Calculated properties

Formula	Space group	System	Theory	Result	experimental value
cadmium tin diphosphide(11$\bar{2}$0) surface	R3m, no. 160	4.2 Å slab	PBE	electron affinity 4.2 eV	CdSnP2 (chalcopyrite, I-42d): electron affinity 4.41 eV
SiGeN$_{2}$O	P2$_{1}$, no. 4	-	LDA	highest zone-centre vibration of the computed cell 1006 cm⁻¹; energy of mixing from Si2N2O and Ge2N2O in the Cmc21 structure 1.957 meV/atom	-